DFT results

r2SCAN ΔSCF gives a Ga atom (with a share of the trapped electrons; neighbours O at 1.86, 1.88 and 1.90 Å; nearest metal In at 2.64 Å; 2.19 Å from the defect) at an O vacancy holding one H (charge -1; as H on metal; the missing O was bonded to 2 Ga and 1 Zn; nearest metals Ga at 2.0 Å, Ga at 2.2 Å, In at 2.6 Å, Zn at 2.6 Å and Ga at 3.3 Å) in low-density non-crystalline InGaZnO₄ (mass density 5.24 g/cm³) (remark: not checked against measurements; a learned potential made the glass; it may ionize in a larger cell; metals trap two of the electrons, and in HSE06 such forms are almost never as stable as charge +1; without the cell's charged background, about 0.2 eV higher per unit of positive charge) a ΔE_B(Ga 2p) with respect to the pristine-film Ga average of -0.47 eV.
LAK on r2SCAN geometries gives an O atom (bonded to 2 Ga and 1 Zn at 1.82 to 2.02 Å) in amorphous In-Ga-Zn-O (In:Ga:Zn = 1:3:2) (defect-free, melt-quenched sample 2) (remark: such values missed their lab check; a learned potential made the glass) a ¹⁷O NMR quadrupolar coupling parameter C_Q of 4.39 MHz.
ωB97X-D3(BJ) gives gaseous NbOF3⁻ (doublet, anion of: trifluorooxoniobium) a widest F–Nb–O angle of 129 deg.
PBE0-D3(BJ)//ωB97X-D3(BJ) predicts that the gas-phase dissociative electron attachment e⁻ + AlMe2(OMe) → AlMe2 + OCH3⁻ (remark: not checked against measurements) has a thermodynamic threshold (T = 0 K) of 3.33 eV.
PBEsol ΔSCF on r2SCAN+rVV10 geometries predicts that an O atom (in MoO2; bonded to Mo; one of 2 alike) of the adsorbed product of the step MoO2Cl* → MoO2* + Cl* (earlier: MoO2Cl2 dissociates at its bond to Cl) on bare Pt(111) (coverage 0.94 per nm²) (remark: its lab check passed, but had no case like this; the program warned about the relaxation's electronic state; the product may have lower forms) has an O 1s core-electron binding energy (CEBE) from E_F on a scale anchored to one measured line of 529.24 eV.
PBEsol + Landauer transport predicts that the (501)[010] symmetric tilt grain boundary in θ-CuAl2 (remark: the same calculation in r2SCAN missed its lab check on pure metals' clean boundaries; may include another fault beside the boundary) has a resistance–area product (RA) of 0.986 fΩ m², an average probability of electron reflection of 48.8 % and a G/A (Landauer) of 0.4954 ×10¹⁵ S/m².
r2SCAN+rVV10 on r2SCAN geometries predicts that the recoil ejection of TiF from the surface of initially bare TiN(100), then modified (added F: 5.6 per nm²) (kick along the outward normal to the group TiF as a whole, which has 5 Ti-N bonds to the surface and whose Ti lies 1.79 Å below the highest atom, 0.71 nm² cell at 0 K) (remark: not checked against measurements) has a neutral TiF removal energy at frozen geometry of 8.55 eV.
ωB97M-V/SMD//B3LYP-D4 predicts that hydrolytic Si–N scission mediated by aqueous H₃PO₄ in a Si(NHSiH₃)₂(NH₂)-NH₂ cluster representing silicon nitride (explicit solvation by 3 further H2O, 1 mol dm⁻³ etchant, by an associative mechanism) (remark: this method missed its lab check; ωB97M-V's Si-N barriers are far below those from measured etch rates) has a gas-phase electronic energy component of the Gibbs free energy of activation at 25 °C of 182.9 kJ/mol, an implicit solvation term in ΔG‡ (25 °C) of -97.7 kJ/mol, a zero-point correction to the Gibbs free energy barrier at 25 °C of -7.8 kJ/mol, a thermal contribution to the activation enthalpy (excluding zero-point energy) at 25 °C of 0.9 kJ/mol and a −TΔS contribution to ΔG‡ at 25 °C of -6.2 kJ/mol.